Calculated properties

1. the gas-phase dissociative electron attachment e⁻ + ZrO(OH) → ZrO + OH⁻: B2GP-PLYP-D3(BJ)//ωB97X-D3(BJ) (remark: not checked against measurements; a ground state's spin is unsure) thermochemical reaction threshold ΔE(0 K) 3.43 eV
2. gas-phase dissociative ionization e⁻ + SiHMeCl → SiHCl⁺ + CH3 + 2 e⁻: PBE0-D3(BJ)//ωB97X-D3(BJ) (remark: not checked against measurements) thermochemical reaction threshold ΔE(0 K) 11.60 eV
3. ionizing collision of an electron with a free ZnCl(NC4H8) molecule producing Zn(NC4H8) + Cl⁺ + 2e, ligand: pyrrolidino: ωB97M-V//ωB97X-D3(BJ) (remark: not checked against measurements) thermochemical reaction threshold ΔE(0 K) 17.60 eV
4. the gas-phase dissociative ionization e⁻ + SnFI → SnF⁺ + I + 2 e⁻: r2SCAN-D4//ωB97X-D3(BJ) (remark: not checked against measurements) thermochemical reaction threshold ΔE(0 K) 10.20 eV
5. reaction InCl2(OH)(g) + e⁻ → InCl2(g) + OH⁺(g) + 2e⁻: PBE0-D3(BJ)//ωB97X-D3(BJ) (remark: not checked against measurements) thermochemical reaction threshold ΔE(0 K) 16.26 eV
6. the gas-phase dissociative electron attachment e⁻ + Rh(OH) → Rh + OH⁻: B2GP-PLYP-D3(BJ)//ωB97X-D3(BJ) (remark: not checked against measurements; a ground state's spin is unsure; an atom's spin-orbit lowering may be too small) thermochemical reaction threshold ΔE(0 K) 1.22 eV
7. gas-phase dissociative ionization e⁻ + SiEt2Cl → SiEt2 + Cl⁺ + 2 e⁻: ωB97M-V//ωB97X-D3(BJ) (remark: not checked against measurements) thermochemical reaction threshold ΔE(0 K) 16.70 eV
8. electron-impact cracking of TaH2Cl2 gas to TaH2Cl⁺ + Cl + 2e⁻: ωB97M-V//ωB97X-D3(BJ) (remark: not checked against measurements) thermochemical reaction threshold ΔE(0 K) 12.79 eV